Computed values

* IrCo2Ni (P3m1): DFT-PBE intraband plasma frequency ωp (E ∥ c) 3.743 eV, ρ × λ (directional average) 7.041 10⁻¹⁶ Ω m², basal-plane ρλ 5.979 10⁻¹⁶ Ω m², ρ0λ along c 10.92 10⁻¹⁶ Ω m²